r2SCAN+U run on Zn2MnV3O8 (space group C2/m) finished: hole effective density of states (Nv) at room temperature = 2.5e+20 cm^-3, splitting between the top valence band and the next same-spin band = 0.06 eV, energy offset to the valence-band maximum of the other spin channel = 0.14 eV
r2SCAN+U+rVV10 run on Sr2NiBr6 (space group P2_1/c) finished: minimum nickel–bromine bond distance d_min = 2.53 Å, minimum strontium–bromine bond distance d_min = 3.04 Å
r²SCAN run on LaTcSiN (space group P4/nmm) finished: colour parameter L* = 70, CIELAB a* (+ red, − green) = 2, b* value = -4, C* (CIELAB color) = 4
r²SCAN run on Co2Rh2Ir3 (space group C2/m) finished: cell volume per atom = 13.2 Å³ per atom